{"formula": "amorphous InGaZnO4 of low density (4.75 g/cm³)", "case": "O atom (bonded to 1 Ga and 2 Zn; 3.11 Å from the defect) at an O vacancy holding one H (charge +1; as H on metal; the missing O was bonded to 1 Ga and 3 Zn; nearest metals Ga at 1.7 Å, Zn at 2.0 Å, Zn at 2.3 Å, Zn at 2.6 Å and Ga at 3.8 Å)", "xc": "HSE06 on r2SCAN geometries", "remark": "such values missed their lab check; a learned potential made the glass", "¹⁷O QCC (C_Q) [MHz]": 3.85}